Calculated properties

With r2SCAN shifted to the HSE06 gap + spin-orbit coupling, we obtain for Bi₂S₃ (bismuth(III) sulfide) (R-3m, #166) a long-wavelength limit of the optical refractive index n∞ of 3.86, an optical permittivity ε_opt of 14.9, an index of refraction n for 589 nm light of 4.85, an optical anisotropy Δn in the long-wavelength limit of 0.338, a birefringence at 589 nm of 0.786 and a direct optical absorption onset E_onset at 1 μm⁻¹ of 0.81 eV. In experiments on Bi2S3 (orthorhombic, Pnma), the electronic permittivity is 10.9.
With r2SCAN meta-GGA, we obtain for Ca₈Zn₂Ga (Cm, #8) a net magnetic moment μ of 0.04 Bohr magnetons per atom.
With r2SCAN+U shifted to the HSE06 gap, we obtain for Li2Ni3O6 (P-1) a long-wavelength limit of the optical refractive index n∞ of 2.55, an optical permittivity ε_opt of 6.49, an index of refraction n for 589 nm light of 3.01, an optical anisotropy Δn in the long-wavelength limit of 0.488, a birefringence at 589 nm of 0.584 and a direct optical absorption onset E_onset at 1 μm⁻¹ of 2.10 eV.
Calculations on Na₃Nd₂TmTe₆ (C2/m, #12) with r2SCAN+rVV10 yield a b-axis electron effective mass of 0.40 m_0, an electron effective mass along a of 0.41 m_0 and an effective electron mass along c* of 0.60 m_0.
Calculations on Ag₂Au₂Ga₃ (C2/m, #12) with r2SCAN meta-GGA yield a CIELAB lightness L* of 86, a colour parameter a* of -1, a b* value of 1 and a metric chroma C*ab of 1.
With r2SCAN meta-GGA, we obtain for ZrIr4Zn2Ge (P4/mmm) a NN Ir–Ge separation of 2.60 angstrom, a NN Ir–Zn separation of 2.60 angstrom and a NN Zr–Ir separation of 2.77 angstrom.
Calculations on Sr₂Pt₄As₃ (I-4m2, #119) with r2SCAN meta-GGA yield a Sr 4d partial density of states at the Fermi level per eV per Sr atom of 0.20, a Pt 5d partial density of states at the Fermi level per eV per Pt atom of 0.68, an As 4s partial density of states at the Fermi level per eV per As atom of 0.021 and an As 4p partial density of states at the Fermi level per eV per As atom of 0.42.
With r2SCAN+U, we obtain for Ca2MnO4 (Pbam) a VB1–VB2 splitting in the spin channel of the VBM of 0.02 eV.
With r2SCAN+U shifted to the HSE06 gap, we obtain for Sc₂AlVO₆ (R3, #146) a long-wavelength limit of the optical refractive index n∞ of 2.00, an optical permittivity ε_opt of 3.99, an index of refraction n for 589 nm light of 2.04, an optical anisotropy Δn in the long-wavelength limit of 0.060, a birefringence at 589 nm of 0.064 and an Abbe value of 34.
With r2SCAN meta-GGA, we obtain for Y₂ZrIr₄Ge₃ (P-4m2, #115) a CIELAB lightness L* of 72, a colour parameter a* of 1, a b* value of -6 and a metric chroma C*ab of 6.
With r2SCAN+rVV10, we obtain for Cs₂TcBr₄Cl₂ (C2/m, #12) a ΔEf of -1.48 eV per atom.
Calculations on NdCdGa (P-62m, #189) with r2SCAN meta-GGA yield an elastic constant C11 of 119 GPa, an elastic constant C12 of 37.3 GPa, an elastic constant C13 of 46.5 GPa, an elastic constant C33 of 116 GPa and an elastic constant C44 of 58.5 GPa.